[r²SCAN] Mg2NbN3 [P21/c]: energy of formation = -1.23 eV/atom
[r²SCAN] tetragonal Mn5Sr5O13 [P4/m], (110) slab (remark: with the H2O split): adsorption energy of H2O on a metal or metalloid ion = -1.51 eV, adsorption energy of CO on a metal or metalloid ion less that of H2O = 1.28 eV
[r²SCAN] SnNiZr half-Heusler, (111) slab, spin-unpolarized: surface energy = 1.89 J/m2
[r²SCAN] tetragonal Al3Ga2ZnTa2 [P-4m2], (113) slab: work function = 4.20 eV
[GGA-PBEsol] monoclinic PtZn15O16 [Cm]: theoretical band gap = 0.20 eV
[r²SCAN+U] monoclinic FeCaF5 [P21/c]: density = 3.19 g/cm³, energy above competing phases = 15 meV/atom; vs experimental value: density = 3.22 g/cm³
[HSE06] rhombohedral MoBa3N3 [R-3]: theoretical band gap = 0.00 eV
[r²SCAN+U with independent particles and HSE06's gap, at 589 nm] ordered inverse spinel TiMn2O4, gap: HSE06, wavelength: 589, thickness: 500: refractive index at 589 nm, if that lies below the direct gap = 2.25, birefringence at 589 nm, if that lies below the direct gap = 0.024
[r²SCAN+rVV10] hexagonal Ta3RhS6 [P6322]: density = 8.15 g/cm³, energy above competing phases = -34 meV/atom, cohesive energy = 6.10 eV/atom, states at Fermi level = 0.32 per eV per atom
[r²SCAN] TiTaN [P-3m1]: shear modulus = 119 GPa, Young's modulus = 306 GPa
[r²SCAN] tetragonal Zn10Rh18ScB8 [P4/mbm]: net moment = 0.00 μB/atom
[r²SCAN+U] mullite-type Mn2SmO5 (remark: 4f moments left out): largest atomic moment = 3.28 μB, magnetisation = 0.00 T, lead of parallel spins over the best other order = -5 meV per magnetic atom
[r²SCAN] orthorhombic ZnCd2Te2Se [Imm2]: electronic permittivity by r2SCAN = 7.42
[r²SCAN] cassiterite (SnO2), N interstitial (N_i): binding energy of one added N atom = -5.22 eV, volume that one added N atom takes up = 10.1 Å³, change of the cell's net moment with one N atom added = 1 μB
[r²SCAN] orthorhombic IrFeSc [Imma], neutral Fe vacancy (V_Fe), under iron-rich conditions: defect formation energy = 1.94 eV
[r²SCAN] tetragonal Pt4Pd3Mn [I4/mmm]: net moment = 0.74 μB/atom